DFT results

Task: estimate the PET-OMAD-S (machine-learned potential) result for MgHg3Se3Te [Pmm2].
Answer: mean atomic volume 29.5 Å³ per atom

Q: What does DFT (r2SCAN) give for ordered Ga$_{0.75}$Al$_{0.25}$Sb [Cm]?
A: The Sb-site bond length averaged over the 4 nearest neighbours is 2.714 angstrom.

Task: estimate the r2SCAN+D3(BJ) result for Ca$_{4}$CdAs [P4/mmm].
Answer: calculated band-gap energy 0.00 eV

Task: estimate the DD-r2SCANH result for Sn$_{3}$S$_{2}$Se$_{4}$ [Cm] (+1% biaxial strain parallel to (001)).
Answer: calculated band-gap energy 1.68 eV